[r²SCAN] a-InZnO (In:Zn = 1:5), Zn atom (bonded to 4 O; 3.77 Å from the defect) at interstitial H (charge -1; as H on metal; nearest metals Zn at 1.6 Å, Zn at 1.6 Å, Zn at 2.6 Å, Zn at 2.7 Å and Zn at 2.9 Å) (remark: such values missed their lab check; a learned potential made the glass; the structure isn't a minimum in HSE06; usually not the lowest form at this charge; includes a lasting rearrangement of the glass): zinc-67 quadrupolar coupling C_Q = 34.5 MHz, electric field gradient asymmetry parameter = 0.38
[r²SCAN] a-GaZnO (Ga:Zn = 1:2), Zn atom (bonded to 4 O at 1.87 to 2.08 Å), pristine structure from quench run 7 (remark: such values missed their lab check; a learned potential made the glass): zinc-67 quadrupolar coupling C_Q = -29.9 MHz, electric field gradient asymmetry parameter = 0.81
[HSE06 on r2SCAN geometries] a-GaZnO (Ga:Zn = 1:5), Zn atom (bonded to 4 O; 2.51 Å from the defect) at interstitial H (charge +1; as a hydroxyl; nearest metals Zn at 2.3 Å, Zn at 2.5 Å, Zn at 2.5 Å, Zn at 2.6 Å and Zn at 2.7 Å) (remark: such values missed their lab check; a learned potential made the glass): zinc-67 quadrupolar coupling C_Q = 11.7 MHz
[r²SCAN] non-crystalline In–Ga–Zn oxide with [In]:[Ga]:[Zn] = 2:1:1, Zn atom (bonded to 4 O; 3.49 Å from the defect) at interstitial H (charge -1; as H on metal; nearest metals In at 1.8 Å, In at 2.7 Å, Zn at 2.8 Å, Zn at 2.9 Å and Zn at 3.5 Å) (remark: such values missed their lab check; a learned potential made the glass; usually not the lowest form at this charge): zinc-67 quadrupolar coupling C_Q = 21.5 MHz, electric field gradient asymmetry parameter = 0.89